First-principles data

When trigonal HfNb3Sn2C2 in #156 is calculated with DFT-r2SCAN, the interband part of Im ε(ω) at a photon energy of 3 eV is 16 and the interband part of Im ε(ω) at a photon energy of 5 eV is 12.
We ran r2SCAN+rVV10 on haydeeite (Cu3Mg(OH)6Cl2) and found that its electron mass m* in the basal (ab) plane is 3.4 m_e and its electron effective mass m_e* along the c direction is 46 m_e.